the (30-32)[1-210] symmetric tilt grain boundary in hcp Hf by RPBE (remark: not checked against measurements; may depend on the cell's size) => work of separation 2.88 J/m²
C-type Y2O3, Pt interstitial migration, path: the lowest for long-range travel, charge 0 by DFT-PBEsol (remark: not checked against measurements) => migration barrier 1.44 eV, migration volume ΔVm = ∂Em/∂P -8.1 Å³, lowest slope of migration energy vs. tensile biaxial strain in the (001) plane among hop orientations 2 meV/%, dE_m/dε for in-plane biaxial strain, (001) plane (ε > 0 in tension, max. over orientations) 137 meV/%, lower limit over orientations of the slope of hopping barrier versus tensile strain, uniaxial loading along [110] -75 meV/%, upper limit over orientations of the slope of hopping barrier versus tensile strain, uniaxial loading along [110] 139 meV/%
AlN(0001) with 0.75 ML OH and 0.25 ML H2O together capping every top Al atom, C atom (in C8H26HfN4; bonded to 3 H and N; one of 8 alike) of reacted Hf(NMe2)4 (turned into C8H26HfN4 (with H2 from the slab, on O)), surface concentration Γ = 1.00 nm⁻² by r2SCAN+rVV10 (remark: the slab has an unscreened polarization field; the surface is metastable, as it has a lower form; other products may be lower) => C-H bond length (min) 1.09 Å, C-H bond length (max) 1.10 Å, d_C-N 1.45 Å, height relative to the topmost heavy atom of the surface before adsorption 5.1 Å
F-terminated Si(100)-(2×1) (one F per dimer atom), N atom (bonded to 2 C and Zr, and to Si of the surface) of intact adsorbed ZrCp(NMe2)3, surface concentration Γ = 0.85 nm⁻² by HSE06 ΔSCF on r2SCAN+rVV10 geometries (remark: its lab check passed, but had no case like this; at best metastable, as a reacted form is lower) => N 1s core-level binding energy (CLBE, from the surface's pre-adsorption vacuum level, aligned to one measured peak) 405.01 eV